Calculated properties

DFT-LDA run on Pt2TaMg (P4/mmm, #123) finished: density of electronic states g(E) within roughly 0.4 eV on either side of the Fermi level = 0.390 states/eV per atom